DFT results

Compound	Symmetry	Case	Theory	Remark	Result
clean (0001) surface of β-Si₃N₄	-	C atom (bonded to 2 H, N and C; C-N 1.46 Å, C-C 1.53 Å; one of 3 alike) of intact adsorbed Zr(NEtMe)4, adsorbate coverage of 0.67 per nm²	HSE06 ΔSCF on r²SCAN+rVV10 geometries	its lab check passed, but had no case like this; the surface is metastable, as it has a lower form; partly dissociated, with a bond stretched by over 18%	core-level C 1s binding energy (from the vacuum level of the adsorbate-free surface, calibrated to one measured line) 291.37 eV
amorphous In-Ga oxide (In:Ga = 1:1)	-	O atom (bonded to 3 In and 1 Ga; 3.42 Å from the defect) at interstitial H (charge -1; as a hydroxyl; nearest metals Ga at 2.3 Å, Ga at 2.6 Å, In at 2.6 Å, In at 2.9 Å and Ga at 3.1 Å)	r2SCAN	not checked against measurements; a learned potential made the glass; metals trap two of the electrons, and in HSE06 such forms are almost never as stable as charge +1; includes a lasting rearrangement of the glass; without the cell's charged background, about 0.2 eV higher per unit of positive charge; with the core hole its sign may differ	initial-state O 1s binding-energy shift (relative to its element's mean in the defect-free film) 0.04 eV; initial-state O 1s binding-energy shift (relative to the same atom without the defect) 0.00 eV
subsurface interstitial F under the Si-terminated Mo3Si(110) surface	-	the most weakly bound atom of an adsorbed layer of 10.3 F atoms/nm² (7 per cell), with the others left on the surface, most stable site 2.15 to 4.3 Å deep	RPBE on rescaled rev-vdW-DF2 geometries	the same calculation in rev-vdW-DF2 missed its lab check on pure metals; reference state: metastable, as a structure with another adatom moved lies lower	energy relative to F on the surface 4.74 eV
α-quartz SiO2	P3221	Ag on Si's site, charge +1, spin 1, about C1 symmetry, nucleus: O with 1 Si at 1.63 Å and 1 Ag at 1.89 Å, 3.15 Å from the atom with the most spin	HSE06	a lower, rearranged state exists; may be spin-contaminated	principal ¹⁷O hyperfine value (smallest in size) 14.6 MHz; principal ¹⁷O hyperfine value (middle in size) 21.0 MHz; principal ¹⁷O hyperfine value (largest in size) -48.8 MHz; core-polarization part of the isotropic ¹⁷O hyperfine coupling 16.0 MHz